A neutral missing Rh atom in Rh3Ti5 (P6_3/mcm) (supercell of 32 atoms) was studied in GGA-PBEsol, where its D(E) averaged from about 0.4 eV below to about 0.4 eV above E_F equals 1.279 states/eV per atom.